1. cubic NiAl intermetallic (Pm-3m), Ti randomly substituted for Al, 6.1 defects per 100 lattice sites, i.e. 12% of the Al sublattice, static lattice, directionally averaged: LDA + Kubo-Greenwood on PBEsol geometries residual electrical resistivity 43.2 μΩ cm, residual electrical resistivity normalized by defect concentration 7.0 μΩ cm per % of sites
2. orthorhombic TiSi2 (titanium silicide) (Fddd), Rh randomly substituted for Ti, 2.9 defects per 100 lattice sites, i.e. 9% of the Ti sublattice, static lattice, directionally averaged: PBEsol + Kubo-Greenwood residual electrical resistivity 115 μΩ cm, residual electrical resistivity normalized by defect concentration 40 μΩ cm per % of sites
3. cubic Mo (Im-3m), Mg randomly substituted for Mo, c = 3.0/100 per lattice site, no phonons, direction-averaged: PBEsol + Kubo-Greenwood residual electrical resistivity 16.4 μΩ cm, residual electrical resistivity normalized by defect concentration 5.5 μΩ cm per % of sites
4. cubic Rh (Fm-3m), Ti randomly substituted for Rh, c = 12.0/100 per lattice site, no phonons, direction-averaged: LDA + Kubo-Greenwood on PBEsol geometries residual electrical resistivity 34.6 μΩ cm, residual electrical resistivity normalized by defect concentration 2.9 μΩ cm per % of sites
5. cubic RuAl intermetallic (Pm-3m), In randomly substituted for Ru, 11.8 defects per 100 lattice sites, i.e. 24% of the Ru sublattice, static lattice, directionally averaged: LDA + Kubo-Greenwood on PBEsol geometries residual electrical resistivity 111 μΩ cm, residual electrical resistivity normalized by defect concentration 9.4 μΩ cm per % of sites
6. Ni30Al45N25 with an amorphous structure, static configuration from a melt quench: r²SCAN + Kubo-Greenwood on PBEsol geometries (remark: this method missed its lab check on glasses; the true value may be far higher, owing to localization; its elements have begun to separate, so it may depend on the cell's size; not fully relaxed; a learned potential made the glass) residual electrical resistivity 357 μΩ cm
7. cubic CoSi2 (cobalt silicide) (Fm-3m), Sn randomly substituted for Si, 12.1 defects per 100 lattice sites, i.e. 18% of the Si sublattice, static lattice, directionally averaged: r²SCAN + Kubo-Greenwood on PBEsol geometries (remark: over 15% unsure, as the sampled cells differ) residual electrical resistivity 26.2 μΩ cm, residual electrical resistivity normalized by defect concentration 2.2 μΩ cm per % of sites
8. amorphous W60B15N25, melt-quenched, atoms at rest: PBEsol + Kubo-Greenwood (remark: the same calculation in r2SCAN missed its lab check on glasses; some light atoms bonded to each other; a learned potential made the glass) residual electrical resistivity 177 μΩ cm